Compound  System  Theory  Minimum Co–O distance between central atom and ligand [Å]  Longest center-to-ligand Co–O distance [Å]  Minimum Co–C distance between central atom and ligand [Å]  Longest center-to-ligand Co–C distance [Å]  Smallest C2H4-Co-O angle [degrees]  Largest C2H4-Co-O angle [degrees]
gaseous Co(acac)(C2H4)⁻  doublet, anion of: (acetylacetonato)(ethylene)cobalt  ωB97X-D3(BJ)  2.031  2.037  1.924  1.941  133  138